Simulation summary

BiPd$_{2}$ (Cmc2$_{1}$, no. 36) by SCAN+rVV10 => theoretical band gap 0.0 eV; vs lab value: BiPd2 (B8_1, P63/mmc): band gap = 0 eV (a metal, no gap)
Mo$_{4}$WSi$_{3}$ (I4/mcm, no. 140) by PBEsol => density of states within about 0.4 eV of the Fermi level 0.653 states/eV per atom, shear modulus (Hill average) 131.5 GPa, Young's modulus (Hill average) 337.9 GPa, elastic constant C11 472.3 GPa, elastic constant C12 182.1 GPa, elastic constant C13 153.7 GPa